Calculated properties

| crystal | system | functional | mean electron effective mass [electron masses] |
|---|---|---|---|
| alpha-GeS | biaxially strained by -2.4% in the (100) plane | revPBE | 0.24 |